Simulation summary

1. baddeleyite-type HfO₂, Nb_{Hf}-N_{O} associate, charge +1, spin 1/2, on the O site with 3 Hf at a mean 2.08 Å, about C1 symmetry, nucleus: O with 3 Hf at 2.02 to 2.16 Å, 2.8 Å from the atom with the most spin: DD-PBE0 on HSE06 geometries (remark: this charge is never the stable one) isotropic ¹⁷O hyperfine constant A_iso -9.07 MHz, ¹⁷O anisotropic HFCC A_aniso (A∥ = A_iso + 2A_aniso) -4.89 MHz, nuclear quadrupole coupling constant of ¹⁷O 0.89 MHz, Voronoi spin population of the atom 0.028 electrons